| Crystal | Case | Functional | Remark | Energy of the substitutional C above the most stable state of C there [eV] |
|---|---|---|---|---|
| C diffusion along the coincidence interface of Ru(0001) with Ta-terminated WC-type TaN(0001) | matched at 16:13 surface cells, rotated by 13.9°, TaN strained by 2.2% and 2.2% | r2SCAN | this method missed its lab check; an idealized interface; metastable, as the host can rebuild around the defect | 2.76 |